We ran r²SCAN+rVV10 on GaCl3 adsorbed on the clean Cu(111) surface (coverage 1.14 per nm², reacted: split into GaCl (on Cu) and 2 × Cl (on Cu), 2 Ga-Cl bonds opened) and found that its nonlocal dispersion component of E_ads is -0.53 eV.